Computed values

TM run on TiAl6 (space group C2/m), (100) surface, 4.7 Å film (remark: doubtful: it includes the strain energy of another functional's geometry) finished: surface energy γ = 1.28 J/m²
DFT (PBEsol) run on LaNiRhSn2 (space group P4/nmm) finished: lowest optical-branch frequency at the BZ center (negative for an imaginary mode) = 60.67 cm^-1
r2SCAN+D3(BJ) run on VSnS4 (space group P2/c), sheet, 2 layers finished: total magnetic moment per atom = 0.17 Bohr magnetons per atom
DFT-LDA run on ordered W0.5Mo1.5C (space group P2), Vac_{C}^0 (site 4 of 4), 24-atom cell, from the pure elements (remark: doubtful: it includes the strain energy of another functional's geometry) finished: formation energy E_f = 1.40 eV